formula, symmetry, case, theory, result
ScInZr2N4, Cmmm, -, LDA, density of states within about 0.2 eV of the Fermi energy 0.244 states/eV per atom
SrPdAl3, I4mm, +1.12% shear strain between [001] and [110], PBEsol, density of states within about 0.2 eV of the Fermi energy 0.460 states/eV per atom; E_strained − E_unstrained 0.314 meV per atom; σ_shear 0.450 GPa
NbRh3, Pm-3m, +1.5% biaxial strain in the (110) plane, r2SCAN, density of states within about 0.2 eV of the Fermi energy 0.546 states/eV per atom; average Fermi velocity 5.332 10⁵ m/s; E_strained − E_unstrained 11.17 meV per atom; mean in-plane normal stress in the tension-positive convention 8.040 GPa
SrMgZnGa2, I-4m2, at 1 GPa, PBEsol, density of states within about 0.2 eV of the Fermi energy 0.415 states/eV per atom
rhombohedral TiSn₂Se₆, R3̄, -, mBEEF, density of states within about 0.2 eV of the Fermi energy 0.330 states/eV per atom
rhombohedral SrAu₃, R3̄m, -, r2SCAN, "density of states within about 0.2 eV of the Fermi energy 0.277 states/eV per atom; average Fermi velocity 8.177 10⁵ m/s; intraband plasma frequency ω_p (isotropic average) 4.883 eV; in-plane Drude plasma frequency 5.708 eV; Drude plasma energy ħω_p along the c axis 2.520 eV; bulk resistivity × MFP, directional mean 19.64 10⁻¹⁶ Ω m²"
Ta3ZrW2, P4/mmm, +2% uniaxial strain along [001], LDA, "density of states within about 0.2 eV of the Fermi energy 0.936 states/eV per atom; E_strained − E_unstrained 4.218 meV per atom; σ (uniaxial, tension positive) 4.108 GPa"
VIrO4, Cmmm, on the lattice of RuIrO4, mBEEF, density of states within about 0.2 eV of the Fermi energy 0.481 states/eV per atom; spin polarization P close to the Fermi level 19.61 %; maximum site-projected spin moment 1.217 Bohr magnetons